DFT results

rev-vdW-DF2 predicts that the reaction MoO2F2* → MoOF2* + O* on Mo(110) (remark: it probably has a faster way to split) has a Mo–O distance in the transition state, breaking bond of 2.65 angstrom, a TS imaginary mode frequency with a frozen slab (absolute value) of 10 cm^-1, a transition-state net Bader charge of the adsorbate of -1.98 e and a ZPE(TS) − ZPE(reactant state) of -0.02 eV.